{"formula": "Cr-Ga compound Cr5Ga", "sg": "P-3m1, #164", "xc": "DFT-r2SCAN", "bulk modulus B0 [GPa]": 108}
{"formula": "PbTe", "sg": "P63/mmc", "case": "(11-23) surface", "xc": "r2SCAN+rVV10", "surface energy σ [J/m^2]": 0.4}